one N atom replacing one O atom in a-InGaZnO4 at a reduced density of 5.24 g/cm³, at an O site originally bonded to Zn at 1.86 Å, Zn at 1.89 Å, In at 2.05 Å by hybrid DFT (HSE06) (remark: a learned potential made the glass; not checked against measurements, and a related check on crystals missed; the RPA puts such levels lower in energy; one site in one model) → charge-state transition level (1+/1−) under the CBM 1.00 eV